DFT results

We ran DFT-r2SCAN on an O atom (bonded to 2 In and 1 Zn; 3.67 Å from the defect) at an O vacancy holding one H (charge -1; as H on metal; the missing O was bonded to 1 In, 1 Ga and 1 Zn; nearest metals Ga at 1.4 Å, In at 1.7 Å, Zn at 2.2 Å, Zn at 3.3 Å and In at 3.5 Å) in amorphous InGaZnO₄ (remark: such values missed their lab check; a learned potential made the glass; metals trap two of the electrons, and in HSE06 such forms are almost never as stable as charge +1) and found that its ¹⁷O QCC (C_Q) is 4.59 MHz and its asymmetry parameter of the nuclear quadrupole interaction is 0.81.